aqueous conversion of [CrO2Cl2(H2O)2] (distorted octahedral, singlet) to [CrO2Cl2] (tetrahedral, singlet), stoichiometry completed with H₂O(l) | r2SCAN-D4/SMD//B3LYP-D4 with no outer waters (remark: not checked against measurements) | change in standard Gibbs free energy at 25 °C -21.0 kJ mol⁻¹
H3PO4-induced Si–O bond scission in Si(OSiH3)(CH3)2–OSiH3 (low-k OSG cluster model) in water, 3 more waters included explicitly, 1 mol dm⁻³ etchant, proceeds directly with no adduct | ωB97M-V/SMD//B3LYP-D4 (remark: this method missed its lab check) | ΔG of the reactant complex vs. separated reactants (25 °C) 30.4 kJ mol⁻¹ | activation free energy with respect to the isolated reactants at 25 °C (Si–O scission with new Si–O bond formation and 4 H transfers) 94.0 kJ mol⁻¹ | ΔG_PC relative to isolated reactants (T = 25 °C) 21.4 kJ mol⁻¹
amorphous ternary oxide containing indium and zinc in a mole ratio of 1 to 5, O atom (bonded to 1 In and 3 Zn; 3.78 Å from the defect) at an O vacancy holding one H (charge +1; as H on metal; the missing O was bonded to 4 Zn; nearest metals Zn at 2.0 Å, Zn at 2.1 Å, Zn at 2.2 Å, Zn at 2.6 Å and Zn at 3.6 Å) | LAK on r2SCAN geometries (remark: such values missed their lab check; a learned potential made the glass; includes a lasting rearrangement of the glass) | ¹⁷O quadrupole coupling constant (C_Q) -2.13 MHz
bare TiSi2 (001) substrate (C54 phase), Hf atom (bonded to 4 N, and to 2 Si of the surface) of intact adsorbed Hf(NMe2)4, adsorbed at a surface density of 0.64 × 10¹⁴ per cm² | PBEsol ΔSCF on r2SCAN+rVV10 geometries (remark: its lab check passed, but had no case like this; the thin slab distorts; the surface is metastable, as it has a lower form; its calibration, in a metal, may not carry over; less sure for a transition metal in a compound) | Hf 4f7/2 binding energy (referenced to the Fermi level, calibrated to one measured line) 15.18 eV
HfF4(100) surface with one added formula unit of HfF4, reaction Hf* + 4 F* + 2 SiBr4(g) → HfF2Br2(g) + 2 SiFBr3(g) at the added Hf atom (originally bonded to 6 F), 1.52 nm² supercell | ωB97M-V//r2SCAN+rVV10 (remark: r2SCAN+rVV10 missed its lab check on which materials etch) | overall reaction energy per removed atom 1.46 eV
gas-phase reaction TiCp(NMe2)3 → TiCpH(NMe2)2 + MeN=CH2 | ωB97M-V//PBE0-D3(BJ) (remark: not checked against measurements) | 298 K reaction enthalpy 162.0 kJ mol⁻¹ | Gibbs free energy of reaction at 298 K and 1 bar 110 kJ mol⁻¹ | Gibbs free energy of reaction at 500 K and 1 bar 74 kJ mol⁻¹ | Gibbs free energy of reaction at 700 K and 1 bar 37 kJ mol⁻¹
diamond cubic Si, point defect Co_i | r2SCAN with HSE06 band edges (remark: a lower state may be missing) | highest stable defect charge state 1 e
the reaction Ni(tmeda)* + O* → Ni(CH3N(CH3)CH2CHN(CH3)CH3)* + OH* on Ni(111), tmeda: tetramethylethylenediamine | harmonic transition-state theory on r2SCAN+rVV10//rev-vdW-DF2 (remark: the same calculation in rev-vdW-DF2 missed its lab check on barriers; a lower minimum lies just before the saddle) | log10 of the forward rate coefficient in s⁻¹ per surface site at 200 °C, for unit coverages of the reactants -0.6 | log10 of the forward rate coefficient in s⁻¹ per surface site at 300 °C, for unit coverages of the reactants 1.8 | log10 of the forward rate coefficient in s⁻¹ per surface site at 400 °C, for unit coverages of the reactants 3.5
methylated amorphous SiO2 (a model of SiOCH), with 2.8 Si-CH3 and 1.4 OH per nm², carrying the product of O-H* + Ru(C6H6)(chd) → O-Ru(C6H6)(chd·H)*, reaction Ru(C6H6)(chd·H)* + H2 → Ru(chd·H)(H2)* + C6H6 (with further changes of bonds), surface cell area 1.45 nm², p = 10 Pa | transition-state theory on HSE06-D3(BJ)//r2SCAN+rVV10 (remark: not checked against measurements; a lower path may exist; one patch of a glass that a learned potential made; other bonds change too; the slab may have a lower form) | log10(r_net / s⁻¹) per site at 150 °C, competing reactions neglected -8.0 | log10(r_net / s⁻¹) per site at 250 °C, competing reactions neglected -5.6 | log10(r_net / s⁻¹) per site at 350 °C, competing reactions neglected -4.0 | log10(r_net / s⁻¹) per site at 450 °C, competing reactions neglected -2.8
Al3Ta (space group No. 139), D0_22 structure, 0.2 at.% excess Al | r2SCAN + transition-state theory with r2SCAN vibrations (remark: this method missed its lab check on diffusion in compounds; a lower path may exist) | Arrhenius activation energy of the basal-plane mass-transport diffusion coefficient of Ta (not the tracer coefficient) at 300 °C 4.53 eV | log10 of the mass-transport (not tracer) diffusion coefficient of Ta in cm²/s at 100 °C in the basal plane -62.5 | log10 of the mass-transport (not tracer) diffusion coefficient of Ta in cm²/s at 300 °C in the basal plane -41.1 | log10 of the mass-transport (not tracer) diffusion coefficient of Ta in cm²/s at 400 °C in the basal plane -35.2 | D_0 of Ta for net transport (not tracer), ⟂ c 0.05 cm²/s | basal-plane activation volume ΔV* of the net-transport diffusion coefficient of Ta (not the tracer coefficient) 0.82 atomic volumes
polar o-Hf0.5Zr0.5O2 with 6.25% of the cations replaced by Gd and 1.56% of the O sites left vacant as compensation, biaxially strained (-1%) (001) film, single Hf15Zr15Gd2O63 SQS, coherent polarization reversal by exchange of the polar and nonpolar spacer layers | PBEsol (remark: the same calculation in r2SCAN+rVV10 missed its lab check; real films switch at far lower fields) | E_c (intrinsic, max. path slope, forward) 10.5 MV/cm | intrinsic coercive field from the maximum slope of the switching path, backward 6.9 MV/cm
isolated slab of 8 cation layers cleaved from bulk α-Al2O3 (corundum, R-3c) along the (11-20) plane, indices based on a 4.8 × 4.8 × 13.0 Å unit cell, bare surfaces | r2SCAN+rVV10 (remark: the same calculation in HSE06 missed its lab check; the k-mesh can miss a band edge) | ionization energy from the bulk VBM averaged over both surfaces 8.82 eV